Hf₂CaTeO₈ in #65 by r2SCAN => band gap pressure coefficient 46.0 meV/GPa, calculated band gap volume deformation potential -8.60 eV, calculated direct-gap volume deformation potential aV -8.50 eV, modulus of hydrostatic compression 187 GPa
AuZnF₅ in #2 by r2SCAN => band gap pressure coefficient -6.0 meV/GPa, calculated band gap volume deformation potential 0.19 eV, calculated direct-gap volume deformation potential aV 1.64 eV, modulus of hydrostatic compression 31.9 GPa
RbK2TcO4 in I-42m by r2SCAN => band gap pressure coefficient 17.7 meV/GPa, calculated band gap volume deformation potential -0.54 eV, calculated direct-gap volume deformation potential aV -0.79 eV, modulus of hydrostatic compression 30.5 GPa
SnCa₂SrS₄ in #10 by r²SCAN+rVV10 => band gap pressure coefficient -91.5 meV/GPa, calculated band gap volume deformation potential 5.52 eV, calculated direct-gap volume deformation potential aV 1.01 eV, modulus of hydrostatic compression 60.3 GPa
Al₂TeO₆ in #150 by r2SCAN => band gap pressure coefficient 41.3 meV/GPa, calculated band gap volume deformation potential -8.67 eV, calculated direct-gap volume deformation potential aV -7.93 eV, modulus of hydrostatic compression 210 GPa
TiZrS₆ in #6 by r²SCAN+rVV10 => band gap pressure coefficient 6.2 meV/GPa, calculated band gap volume deformation potential -0.24 eV, calculated direct-gap volume deformation potential aV -0.49 eV, modulus of hydrostatic compression 38.6 GPa
CoPTe in Pca21 by r2SCAN => band gap pressure coefficient -1.3 meV/GPa, calculated band gap volume deformation potential 0.16 eV, calculated direct-gap volume deformation potential aV 0.71 eV, modulus of hydrostatic compression 123 GPa
LaCrP₂O₈ in #147 by r²SCAN+U => band gap pressure coefficient 51.0 meV/GPa, calculated band gap volume deformation potential -3.42 eV, volume scaling exponent of the magnetic moment 0.03, modulus of hydrostatic compression 66.9 GPa
LaMnAl11O19 in P63mc by r²SCAN+U => band gap pressure coefficient 14.3 meV/GPa, calculated band gap volume deformation potential -2.91 eV, calculated direct-gap volume deformation potential aV -2.91 eV, volume scaling exponent of the magnetic moment 0.02, modulus of hydrostatic compression 204 GPa
MnSn4Se5 in I4 by r²SCAN+rVV10 => band gap pressure coefficient -130 meV/GPa, calculated band gap volume deformation potential 4.85 eV, volume scaling exponent of the magnetic moment 0.08, modulus of hydrostatic compression 37.4 GPa
Ca2NiTe4O10Cl2 in P-1 by r²SCAN+U => band gap pressure coefficient -19.9 meV/GPa, calculated band gap volume deformation potential 0.95 eV, calculated direct-gap volume deformation potential aV 0.10 eV, volume scaling exponent of the magnetic moment -0.02, modulus of hydrostatic compression 47.5 GPa
SnSi₂O₆ in #15 by r2SCAN => band gap pressure coefficient 59.7 meV/GPa, calculated band gap volume deformation potential -6.45 eV, calculated direct-gap volume deformation potential aV -7.04 eV, modulus of hydrostatic compression 108 GPa